Task: estimate the HSE06-D3(BJ)//r2SCAN+rVV10 result for the reaction Zn(C2H5)2* → Zn vacancy + Zn(C2H5)2(g) at a top Zn atom (originally bonded to 4 F and 1 O) on fluorinated (10-10) facet of wurtzite-phase ZnO carrying 11.9 F per square nanometre (in-plane supercell area: 1.34 nm2) (remark: not checked against measurements; a state may be metastable; the surface is metastable, as it has a lower form).
Answer: etch product desorption energy 1.38 eV

Q: What does r2SCAN+rVV10 give for the reaction HfH* + 3 Cl* → Hf vacancy + HfHCl3(g) at a top Hf atom (originally bonded to 4 O and 3 Cl) on chlorinated (-111)-oriented slab of monoclinic HfO2 with 9.2 × 10¹⁴ chlorine atoms per cm² (in-plane supercell area: 1.31 nm2) (remark: not checked against measurements; includes the strain of a crowded layer; may include a rearrangement of the surface)?
A: The etch product desorption energy is 2.78 eV.

Task: estimate the rev-vdW-DF2//r2SCAN+rVV10 result for the reaction AlH* + 2 F* → Al vacancy + AlHF2(g) at a top Al atom (originally bonded to 3 F and 3 O) on fluorinated α-Al2O3(0001), with 10.2 F per nm² (in a rebuilt form of the surface, 1.37 nm² cell) (remark: not checked against measurements; a state may be metastable; the starting site has a lower form; the surface has many rebuilt forms, and lower ones may exist).
Answer: etch product desorption energy 3.83 eV

Task: estimate the ωB97M-V//r2SCAN+rVV10 result for the reaction Hf(py)2* + 4 F* → Hf vacancy + HfF4(py)2(g) (py = pyridine) at a top Hf atom (originally bonded to already come out onto the surface, 6.3 Å from its site, and has 6 F) on m-HfO2(-111) fluorinated to 18.3 F per nm² (1.31 nm² cell of a rebuilt version of the surface) (remark: not checked against measurements; crowded by its periodic images; the surface has many rebuilt forms, and lower ones may exist; the surface is metastable, as it has a lower form).
Answer: etch product desorption energy 4.28 eV

Q: What does ωB97M-V//r2SCAN+rVV10 give for the reaction HfI2* + 2 F* → Hf vacancy + HfF2I2(g) at a top Hf atom (originally bonded to 6 F) on amorphous-state HfF4 (in-plane supercell area: 1.39 nm2) (remark: not checked against measurements; one site of one small amorphous model)?
A: The etch product desorption energy is 2.99 eV.

Q: What does rev-vdW-DF2//r2SCAN+rVV10 give for the reaction Ga(OiPr)* + 2 F* → Ga vacancy + GaF2(OiPr)(g) at a top Ga atom (originally bonded to 3 F and 2 O) on β-Ga2O3(010) slab with a fluorinated surface holding 11.6 F per nm² (in-plane supercell area: 1.37 nm2) (remark: not checked against measurements; the surface is metastable, as it has a lower form)?
A: The etch product desorption energy is 4.57 eV.

Q: What does HSE06-D3(BJ)//r2SCAN+rVV10 give for the reaction Mg(NH3)2* + 2 F* → Mg vacancy + MgF2(NH3)2(g) at a top Mg atom (originally bonded to 5 F) on MgF2(110) (1.58 nm² cell) (remark: not checked against measurements; a state may be metastable)?
A: The etch product desorption energy is 5.11 eV.

Task: estimate the HSE06-D3(BJ)//r2SCAN+rVV10 result for the reaction Zr(NH3)2* + 4 F* → Zr vacancy + ZrF4(NH3)2(g) at a top Zr atom (originally bonded to 6 F) on β-ZrF4(100) slab (in-plane supercell area: 1.54 nm2) (remark: not checked against measurements).
Answer: etch product desorption energy 3.87 eV

Q: What does HSE06-D3(BJ)//r2SCAN+rVV10 give for the reaction Ni(NMe3)* + 2 Cl* → Ni vacancy + NiCl2(NMe3)(g) at a top Ni atom (originally bonded to 5 Cl) on NiCl2(10-14) (1.44 nm² cell) (remark: not checked against measurements)?
A: The etch product desorption energy is 3.08 eV.

Q: What does HSE06-D3(BJ)//r2SCAN+rVV10 give for the reaction Al(SCH3)3* → Al(SCH3)3(g) at the added Al atom (originally bonded to 5 F) on (01-12) face of α-AlF3 after addition of one AlF3 formula unit (in-plane supercell area: 1.92 nm2) (remark: not checked against measurements)?
A: The etch product desorption energy is 3.67 eV.

Task: estimate the rev-vdW-DF2//r2SCAN+rVV10 result for the reaction Zn(hfac)2* → Zn(hfac)2(g) at the added Zn atom (originally bonded to 5 F) on ZnF2(110) with a single extra ZnF2 formula unit (in-plane supercell area: 1.65 nm2) (remark: not checked against measurements; a structure isn't fully relaxed).
Answer: etch product desorption energy 1.78 eV

Task: estimate the HSE06-D3(BJ)//r2SCAN+rVV10 result for the reaction In(CH3)2* + F* → In vacancy + InF(CH3)2(g) at a top In atom (originally bonded to 3 O and 3 F) on fluorinated In2O3(111) surface of the bixbyite phase at a F coverage of 3.4 nm⁻² (in-plane supercell area: 1.78 nm2) (remark: not checked against measurements; a state may be metastable).
Answer: etch product desorption energy 2.49 eV

Q: What does HSE06-D3(BJ)//r2SCAN+rVV10 give for the reaction La(dmae)* + 2 F* → La vacancy + LaF2(dmae)(g) (dmae = 2-dimethylaminoethoxide) at a top La atom (originally bonded to 9 F) on LaF3(0001) (in-plane supercell area: 1.33 nm2) (remark: not checked against measurements)?
A: The etch product desorption energy is 6.22 eV.

Q: What does RPBE//r2SCAN+rVV10 give for the reaction HfBr2* + 2 F* → Hf vacancy + HfF2Br2(g) at a top Hf atom (originally bonded to 6 F) on amorphous-state HfOF2 (in-plane supercell area: 1.39 nm2) (remark: not checked against measurements; one site of one small amorphous model)?
A: The etch product desorption energy is 0.18 eV.

Q: What does rev-vdW-DF2//r2SCAN+rVV10 give for the reaction Zr(HCOO)* + 3 F* → Zr vacancy + ZrF3(HCOO)(g) at a top Zr atom (originally bonded to 6 F) on β-ZrF4(-111) slab (in-plane supercell area: 1.80 nm2) (remark: not checked against measurements)?
A: The etch product desorption energy is 2.11 eV.

Task: estimate the RPBE//r2SCAN+rVV10 result for the reaction Cu(THF)2* + 2 Cl* → Cu vacancy + CuCl2(THF)2(g) at a top Cu atom (originally bonded to 4 Cl) on CuCl2(001) (1.67 nm² cell) (remark: not checked against measurements; a lower magnetic state may exist; a state may be metastable; its electronic state is in doubt).
Answer: etch product desorption energy -0.07 eV

Q: What does rev-vdW-DF2//r2SCAN+rVV10 give for the reaction Ga(acac)2* + F* → Ga vacancy + GaF(acac)2(g) at a top Ga atom (originally bonded to 5 F) on 5-fold site on the GaF3(01-12) surface (in-plane supercell area: 2.01 nm2) (remark: not checked against measurements; a state may be metastable)?
A: The etch product desorption energy is 3.53 eV.